Calculated properties

[r2SCAN+D3(BJ)] zinc-blende ZnS (F-43m): ΔE relative to P63mc (form 1) = -1.45 meV atom⁻¹